Crystal & System & Theory & Remark & Result \\
\hline
the gas-phase protolysis MoF5 + (CH3)2NNH2 → Mo(CH3N(CH3)NH)F4 + HF & - & PBE0-D3(BJ)//ωB97X-D3(BJ) & the same calculation in ωB97M-V missed its lab check on transition metals' reaction enthalpies & ΔHr(T = 298 K) -65.5 kJ/mol \\
protonolysis reaction SiCl2(OCH3)2(g) + CH3OH(g) → SiCl(OCH3)3(g) + HCl(g) & - & ωB97M-V//ωB97X-D3(BJ) & - & ΔHr(T = 298 K) -23.2 kJ/mol; Gibbs free energy of reaction at 100 °C and 1 bar -16.2 kJ/mol; Gibbs free energy of reaction at 200 °C and 1 bar -13.8 kJ/mol; Gibbs free energy of reaction at 300 °C and 1 bar -11.5 kJ/mol; Gibbs free energy of reaction at 400 °C and 1 bar -9.2 kJ/mol \\
the gas-phase ligand exchange TiH3Cl + SiH4 → TiH4 + SiH3Cl & - & CCSD(T)//ωB97X-D3(BJ) & not checked against measurements & ΔHr(T = 298 K) 137.5 kJ/mol \\
gas-phase protolysis MoHCp(CO)3 + N2H4 → Mo(NH2NH)Cp(CO)3 + H2 & - & r2SCAN-D4//ωB97X-D3(BJ) & the same calculation in ωB97M-V missed its lab check on transition metals' reaction enthalpies & ΔHr(T = 298 K) 63.4 kJ/mol \\
gas-phase oxidative addition Rh(MeCp) + SiHCl3 → RhH(SiCl3)(MeCp) & - & ωB97M-V//ωB97X-D3(BJ) & this method missed its lab check on transition metals' reaction enthalpies; an atom bridges the metal and another atom in the product & ΔHr(T = 298 K) -211.2 kJ/mol; Gibbs free energy of reaction at 100 °C and 1 bar -140.1 kJ/mol; Gibbs free energy of reaction at 200 °C and 1 bar -120.2 kJ/mol; Gibbs free energy of reaction at 300 °C and 1 bar -100.3 kJ/mol; Gibbs free energy of reaction at 400 °C and 1 bar -80.6 kJ/mol \\
formation of IrH(Me-amd)I(CO)2 from Ir(Me-amd)(CO)2 and HI by gas-phase oxidative addition & Me-amd: N,N'-dimethylacetamidinate & PW6B95-D3(BJ)//ωB97X-D3(BJ) & the same calculation in ωB97M-V missed its lab check on transition metals' reaction enthalpies; the path may end in a higher isomer of the product & ΔHr(T = 298 K) -103.8 kJ/mol \\
abstraction ReF6(g) + CH3(g) → ReF5(g) + CH3F(g) & - & CCSD(T)//ωB97X-D3(BJ) & the same calculation in ωB97M-V missed its lab check on transition metals' reaction enthalpies; strong spin-orbit coupling is left out & ΔHr(T = 298 K) -94.8 kJ/mol \\
gas-phase reaction Ru(cyclo[CHCHCHCHN])(EtCp) + SiF(OSiH3)3 → Ru(cyclo[CHCHCHCHN])F + Si(OSiH3)3(cyclo[C(CH2CH3)CHCHCHCH]) & second reactant: a molecular model of a fluoride; surface modeled: silica & PBE0-D3(BJ)//ωB97X-D3(BJ) & not checked against measurements & ΔHr(T = 298 K) 388.7 kJ/mol \\
abstraction RhH(PF3)4(g) + NH2(g) → Rh(PF3)4(g) + NH3(g) & - & PBE0-D3(BJ)//ωB97X-D3(BJ) & the same calculation in ωB97M-V missed its lab check on transition metals' reaction enthalpies & ΔHr(T = 298 K) -126.0 kJ/mol \\
the gas-phase oxidative addition Rh(CH2CHCH2)(CO)2 + PH3 → RhH(CH2CHCH2)(PH2)(CO)2 & - & r2SCAN-D4//ωB97X-D3(BJ) & the same calculation in ωB97M-V missed its lab check on transition metals' reaction enthalpies; a species has a lower, rearranged form & ΔHr(T = 298 K) 10.6 kJ/mol \\
gas-phase protolysis Ni(CH2CHCH2)Cp + PH3 → Ni(PH2)Cp + CH3CHCH2 & - & PW6B95-D3(BJ)//ωB97X-D3(BJ) & the same calculation in ωB97M-V missed its lab check on transition metals' reaction enthalpies & ΔHr(T = 298 K) 31.5 kJ/mol \\
abstraction WOF4(g) + SiCl3(g) → WOF3(g) + SiCl3F(g) & - & PW6B95-D3(BJ)//ωB97X-D3(BJ) & the same calculation in ωB97M-V missed its lab check on transition metals' reaction enthalpies; strong spin-orbit coupling is left out & ΔHr(T = 298 K) -99.7 kJ/mol \\